Computed values

When bis(cyclopentadienyl)magnesium adsorbed on a bare Pd(111) slab (coverage 0.95 per nm², reacted: split into MgC5H5 (on Pd) and C5H5 (on Pd), 5 Mg-C bonds opened) is calculated with vdW-DF2, the shortest adsorbate–surface Mg–Pd distance is 2.68 Å.